According to r2SCAN+rVV10, an S vacancy with added F near the interface of amorphous HfO$_2$ on monolayer WS$_2$ (distance to interface 1 = 1.5 Å, in 1L-WS$_2$) (remark: one site in one model; one charge is only metastable; includes a wider rearrangement of the stack; its depth differs with its charge; the same calculation in HSE06 missed its lab check) has a trap level E$_t$(-2/-3) measured from E$_V$ of the WS$_2$ monolayer of 1.89 eV.